Computed values

HSE06 run on 2H-S2W, C atom occupying a S lattice site, net spin 0 μB at charge 0 and 1 μB at charge -1 (remark: such values missed their lab check) finished: energy released on relaxing charge state 0 from the equilibrium geometry of charge state -1 to its own = 0.09 eV, electron–phonon coupling strength (Huang–Rhys factor) in charge state 0, from the geometry of charge state -1 = 3.1, effective harmonic phonon energy of the q = 0 potential energy curve in the 0/-1 configuration coordinate diagram = 29 meV, energy released on relaxing charge state -1 from the equilibrium geometry of charge state 0 to its own = 0.10 eV, electron–phonon coupling strength (Huang–Rhys factor) in charge state -1, from the geometry of charge state 0 = 3.2, effective harmonic phonon energy of the q = -1 potential energy curve in the 0/-1 configuration coordinate diagram = 33 meV
HSE06 run on MgO (Fm-3m), B on Mg's site, net spin 1 μB at charge 0 and 0 μB at charge -1 (remark: such values missed their lab check) finished: energy released on relaxing charge state 0 from the equilibrium geometry of charge state -1 to its own = 2.86 eV